Simulation summary

When MgZnSe2 [R-3m] (-3.6% biaxial strain in the (10-10) plane) is calculated with r²SCAN, the volume is 18.8 Å³ per atom. When AsInSb₂Se₂Te₄ [Pm, no. 6] is calculated with r2SCAN+D3(BJ), the volume is 29.0 Å³ per atom. When CaCu₂Al intermetallic [R-3m, no. 166] is calculated with WC, the volume is 19.0 Å³ per atom. When HfV2SiC4 [P3m1] is calculated with SevenNet-l3i5 (machine-learned potential) (remark: doubtful: it relaxed to a cell whose proportions differ from the given one's by over 8%), the volume is 12.4 Å³ per atom. When orthorhombic magnesium silicon nitride [Pna2₁, no. 33] ((100) biaxial strain, ε = +1.5%) is calculated with r²SCAN, the volume is 10.8 Å³ per atom. When La4S4TeSe [C2/m] is calculated with LDA, the volume is 32.8 Å³ per atom. When CrB-type YSi [Cmcm] is calculated with GGA-PBEsol, the volume is 21.1 Å³ per atom. We ran AFQMC on rock-salt BaO [Fm-3m] (at 2 GPa) and found that its volume is 20.7 Å³ per atom. We ran GGA-PBEsol on sodium gallium sulfide (NaGaS₂) [I-42d, no. 122] and found that its volume is 22.5 Å³ per atom. When molybdenum triselenide (MoSe₃) [Imma, no. 74] is calculated with GGA-PBEsol, the volume is 22.1 Å³ per atom. When lithium indium ditelluride (LiInTe₂) [P-3m1, no. 164] (-0.75% [11-20] uniaxial strain) is calculated with GGA-PBEsol, the volume is 26.1 Å³ per atom. When HgMgPbSnTe₄ [P2/m, no. 10] is calculated with r²SCAN, the volume is 30.6 Å³ per atom. When silver indium antimonide (AgInSb) [P4/nmm, no. 129] is calculated with MACE-MPA-0 (machine-learned potential), the volume is 26.5 Å³ per atom. When Ti3Al5 [P4/mmm] is calculated with r²SCAN, the volume is 16.0 Å³ per atom. We ran r²SCAN on niobium cobalt gallium antimonide (Nb₂Co₂GaSb) [I-42d, no. 122] and found that its volume is 16.4 Å³ per atom. When copper antimony ditelluride (CuSbTe₂) [Pnma, no. 62] is calculated with r²SCAN, the volume is 29.3 Å³ per atom.